Simulation summary

formula & symmetry & case & method & static ω(Γ) of the lowest optical branch at T = 300 K (SCPH, MLIP) [cm^-1] \\
\hline
Zr$_2$ON$_2$ & C2/m, no. 12 & temperature: 300 & PET-MAD, anharmonic (SCPH), static frequency at 300 K, on a structure that the potential relaxed and DFT didn't & 80 \\